Calculated properties

At the r2SCAN on HSE06 geometries level, N on As's site next to S on As's site in zinc-blende GaAs in F-43m (charge 0, spin 1/2, about Cs symmetry) (remark: this charge is never the stable one; probably depends on the cell's size) shows a spin population summed over all As atoms of 0.33 electrons, a spin population summed over all Ga atoms of 0.53 electrons, a spin population summed over all N atoms of 0.09 electrons and a spin population summed over all S atoms of 0.05 electrons.